Calculated properties

Formula; Symmetry; System; Theory; Remark; Quasiparticle mass enhancement
Ru2Ir; P-6m2; -; PBEsol+DMFT; doubtful: differences from other cells or methods may come from unequal k-meshes, smearings or other settings; 1.127
orthorhombic TaCoCuAl; Pmm2, #25; -; PBEsol+DMFT; doubtful: differences from other cells or methods may come from unequal k-meshes, smearings or other settings; 1.253
Sc2NbSi2; P4/mbm; -; PBEsol+DMFT; doubtful: differences from other cells or methods may come from unequal k-meshes, smearings or other settings; 1.135
cubic RbTcF₆; Fm3̄m, #225; -; PBEsol+DMFT; doubtful: the run may have ended in a false, metastable or unconverged electronic or spin state; 4.280
tetragonal NbZrN; P4/nmm, #129; -; PBEsol+DMFT; doubtful: differences from other cells or methods may come from unequal k-meshes, smearings or other settings; 1.048
hexagonal MgCo₅; P6̄2m, #189; in the MgRh₅ lattice; PBEsol+DMFT; doubtful: a control may not isolate what it is meant to, or may not be quite as described; 3.412